Simulation summary

Cs₂NaAsBrCl₅ [I4mm] by r²SCAN+D3(BJ) (remark: doubtful: it includes the strain energy of another functional's geometry) -> E_mix (ref. Cs₂NaAsBr₆ and Cs₂NaAsCl₆, both Fm-3m) 3.296 meV per atom